Calculated properties

TiCl4 adsorbed on fluorinated bixbyite In2O3(111), with 10.1 F per nm², coverage 0.56 per nm², intact by HSE06-D3//r2SCAN+rVV10 (remark: not checked against measurements; distant slab atoms move, so it may depend on the cell's size; one of several forms of this termination; at best metastable, as a reacted form is lower in r2SCAN+rVV10; a bond of the surface opens) -> electronic adsorption energy ΔE_ads, exothermic negative -1.95 eV
polar o-HfO2 with 18.8% of the cations replaced by Er and 4.69% of the O sites left vacant as compensation, stress-free, one quasi-random Hf26Er6O61 cell, single domain, axis 1 the long one and 3 along the polarization as counted from fluorite by DFT (r2SCAN) (remark: not checked against measurements; the polar phase is strongly distorted) -> stiffness matrix element C11 342 GPa, stiffness matrix element C22 404 GPa, stiffness matrix element C33 403 GPa, stiffness matrix element C23 133 GPa, stiffness matrix element C13 111 GPa, stiffness matrix element C12 124 GPa
peroxy linkage formed by self-trapped holes (charge state +2) in an amorphous oxide of In and Ga in the atomic ratio 1:5, on atoms within a few Å of an O site at the top of the valence band, originally bonded to Ga at 1.84 Å, Ga at 1.89 Å, Ga at 1.95 Å by hybrid DFT (HSE06) (remark: a learned potential made the glass; not checked against measurements, and a related check on crystals missed; a single hole may be bound too weakly; one site in one model) -> effective U of the defect -0.83 eV
Co in Fm-3m, O at a vacancy trap site, ferromagnetic, vacancies in equilibrium, under 1 bar each of H2O and H2, if no compound forms by RPBE (remark: not checked against measurements) -> log₁₀ solubility of O (O/host atomic ratio) at 100 °C -42.5, log₁₀ solubility of O (O/host atomic ratio) at 400 °C -24.0, log₁₀ solubility of O (O/host atomic ratio) at 800 °C -15.3
AlF(ads) on RhAl(110), mixed Al–Rh termination, 1.01 nm² cell by rev-vdW-DF2 (remark: the surface itself rearranges; at best metastable in rev-vdW-DF2; lies above a mixture of thinner and denser layers in rev-vdW-DF2) -> work function of the adsorbate-covered surface at 12.9 per nm² 4.63 eV
MgAl2O4 in Fd-3m, cleavage on the (311) plane, spinel structure, a cut that shares one atomic plane's atoms between the two sides, with O outermost on both sides by DFT (r2SCAN) (remark: this cut was chosen for its relaxed work, and a flat one may break fewer bonds) -> broken-bond density 20.3 per nm²
m-HfO2(-111) surface with mixed hydroxylation, 2.3 bridging and 2.3 terminal OH per nm², reaction O-H* + Sn(NMe2)4 → O-Sn(NMe2)3* + HNMe2 (first ligand exchange), 1.31 nm² cell by transition-state theory on ωB97M-V//r2SCAN+rVV10 (remark: r2SCAN+rVV10 missed its lab check on barriers) -> log10 k_ads→TS (k in s⁻¹) at 100 °C 11.8, log10 k_ads→TS (k in s⁻¹) at 200 °C 12.0, log10 k_ads→TS (k in s⁻¹) at 300 °C 12.2
elementary step Zn(C2H5)(acac)* → Zn(C2H5)* + acac* over the Cu(111) slab, acac: acetylacetonate by optB88-vdW//rev-vdW-DF2 (remark: this method puts whole depositions too far uphill) -> ΔE_rxn (species adsorbed separately) 0.32 eV
charge-compensated Al/Si co-doped polar orthorhombic Hf0.5Zr0.5O2 (Pca2_1) with Al on 12.5% and Si on 6.25% of cation sites and vacancies on 3.12% of O sites, stress-free, one quasi-random Hf13Zr13Al4Si2O62 cell by r2SCAN+rVV10 (remark: not checked against measurements; the polar phase is strongly distorted) -> theoretical electronic band gap (counting any defect levels) 3.68 eV
cleavage of the Si–Si bond in the Si cluster model SiH(SiH3)(OH)-SiH3 by HF in water, 3 further explicit waters, etchant at 1 mol/L, associative path by DLPNO-CCSD(T)/CBS//B3LYP-D4 plus ωB97M-V/SMD solvation (remark: this method missed its lab check) -> maximum Gibbs energy rise from the reactants or any minimum to a later transition state at 25 °C 97.1 kJ mol⁻¹, log10 of the per-bond transition state theory rate in s⁻¹ at 25 °C in 1 M etchant -4.2
amorphous oxide of Ga and Zn in the atomic ratio 1:5, Zn atom (neighbours O at 1.98, 2.02, 2.07 and 2.11 Å; H at 1.78 Å; nearest metal Zn at 2.94 Å; 1.78 Å from the defect) at interstitial H (charge 0; as H on metal; nearest metals Zn at 1.7 Å, Zn at 1.8 Å, Zn at 3.1 Å, Zn at 3.3 Å and Ga at 3.3 Å) by DFT (r2SCAN) (remark: a learned potential made the glass; the structure isn't a minimum in HSE06; the isotropic part lacks core polarization; this form is never the stable one in HSE06) -> isotropic ⁶⁷Zn hyperfine coupling constant -40.4 MHz, ⁶⁷Zn hyperfine principal value (smallest in magnitude) -33.7 MHz, intermediate-magnitude principal component of the zinc-67 hyperfine interaction -34.5 MHz, largest-magnitude ⁶⁷Zn A-tensor principal component -53.1 MHz
gas-phase dissociation pyrimidine → C4H3N2 (SMILES [c]1cncnc1) + H by CCSD(T)//ωB97X-D3(BJ) (remark: not checked against measurements) -> bond cleavage energy at 0 K 4.87 eV
Ag substituting for Ru at the Σ3 (112)[1-10] symmetric tilt grain boundary in CsCl-type RuAl, 1.15 solute atoms per nm² by r2SCAN + Landauer transport (remark: this method missed its lab check on pure metals' clean boundaries; the solute hardly binds there; the solute's site lies off the boundary plane; may not be converged) -> RA_doped − RA_clean 0.036 fΩ m², ASR (area-specific resistance) 0.691 fΩ m², mean reflection coefficient for electrons 48.5 %, Landauer conductance per unit area 0.7013 ×10¹⁵ S/m²
dissociation of adsorbed SiBr3Cl into adsorbed SiBr2Cl and Br on Si/Ti-terminated C54 TiSi2(131) (a < b < c setting) by optB88-vdW//rev-vdW-DF2 (remark: the same calculation in rev-vdW-DF2 missed its lab check; it probably has a faster way to split; no saddle, as the path falls straight to the products; a reactant or product has no intact minimum) -> energy of the highest point on the proposed path relative to the gas-phase reactant -1.27 eV
O-deficient site (V_O) with 2 F added, close to the a-Al2O3/a-InGaZnO4 interface, 0.6 Å into the amorphous Al2O3 from interface 1 by DFT (r2SCAN) (remark: one site in one model; a lower structure may be missing; includes a wider rearrangement of the stack; not checked against measurements) -> binding energy (positive if bound) relative to 2 separate atoms of interstitial F 4.2 Å into the amorphous Al2O3, Fermi level at the VBM of amorphous InGaZnO4 1.07 eV, F binding energy, positive when bound, referenced to 2 separate F_i 4.2 Å into a-Al2O3, EF at mid-gap of a-InGaZnO4 1.07 eV, binding energy of 2 F atoms relative to separate interstitials 4.2 Å into amorphous Al2O3 (positive if bound), Fermi level at the amorphous InGaZnO4 conduction-band edge 1.07 eV
interstitial O in a stack of amorphous HfO2 between Ti3AlC(001) electrodes, 1.8 Å from the electrode's outer plane at interface 2, 7.2×10¹³ per cm² by hybrid DFT (HSE06) (remark: one site in one model; run without spin; only its sign was checked against measurements) -> change in the barrier to electrons at the gate electrode (positive when the effective work function goes up) 0.10 eV
the reaction SiH2F2* → SiHF2* + H* on Co/Si-terminated CoSi(100) by harmonic transition-state theory on RPBE//rev-vdW-DF2 (remark: it probably has a faster way to split) -> log10(k1/s⁻¹), forward step, T = 200 °C 9.7, log10(k1/s⁻¹), forward step, T = 300 °C 10.3, log10(k1/s⁻¹), forward step, T = 400 °C 10.7, log10 of the reverse reaction rate per site in s⁻¹ at unit coverages and 300 °C 10.3, common logarithm of the reaction probability per molecule striking the surface from the gas at 300 °C -0.6
GaAs, complex of a Si substitutional on Ga and an As vacancy, charge 0, atom: Ga with 3 As at 2.51 to 2.66 Å and 1 Ga at 2.77 Å, 2.0 Å from the defect by DFT (r2SCAN) (remark: the vacancy's electrons may be shared out unevenly) -> net Bader charge on Ga in the ground state 0.48 e, defect-induced change in the Bader charge on gallium -0.19 e
substitutional Cu on the W site in amorphous Ta40W35Si25, mean over sites by DFT (r2SCAN) (remark: not checked against measurements; a learned potential made the glass; only 1 site gave a value; sites were chosen for an easy hop of the host's atom) -> vacancy binding energy, Eb, with a neighbouring W vacancy (positive if attractive) 0.31 eV, ΔE‡ for the hop into a neighboring W vacancy 2.11 eV, vacancy-mechanism activation energy referenced to W self-diffusion, ΔEm − Eb with Eb positive for attraction -0.97 eV
unpassivated silicon (100) in the p(2×2) tilted-dimer structure, S atom (bonded to O and 2 Cl) of intact adsorbed SOCl2, coverage 0.85 per nm² by r2SCAN ΔSCF on r2SCAN+rVV10 geometries (remark: its lab check passed, but had no case like this; at best metastable, as a reacted form is lower; a bond of the surface opens; less sure, as electrons probably drifted into a level that the hole pulls down) -> S 2p3/2 BE (vs. E_vac of the adsorbate-free surface, one-point calibration to experiment) 168.29 eV
4H-SiC in P63mc, interstitial Fe, 4H polytype, charge -2, no free-carrier scattering, averaged over directions by PBEsol (partly with r2SCAN force constants) + T-matrix and Boltzmann transport (remark: the same calculation in r2SCAN missed its lab check on dopants that give free carriers; the defect's scattering is probably a little low; rough, as it's largely extrapolated to long waves; from a small supercell, whose images affect the defect strongly) -> lattice thermal conductivity at 300 K for a defect concentration of 1 × 10²¹ cm⁻³ 72.5 W/m-K
a single Ru adatom on Mo(110) with Bi in a quarter of its top layer by r2SCAN+rVV10 (remark: the added element's arrangement is assumed) -> nearest-neighbour distance to Mo at the saddle point for the most facile hop 2.17 Å, adatom height at the transition state of the easiest hop, relative to the clean surface's outermost atom 0.85 Å, QTAIM (Bader) charge at the saddle point of the lowest-barrier hop -0.40 e, absolute Hirshfeld spin moment of the adatom at the saddle point of the easiest hop 0.00 μ_B
gaseous TaO, name: tantalum monoxide by ωB97X-D3(BJ) -> zero-point energy EZP 0.067 eV, vibrational constant ωe 1077 cm^-1
isolated neutral Ca–Zn atom pair, lowest electronic state found, spin-unrestricted by scalar-relativistic Hartree-Fock (remark: unlike r2SCAN's) -> Nα − Nβ at R = 2.6 Å 2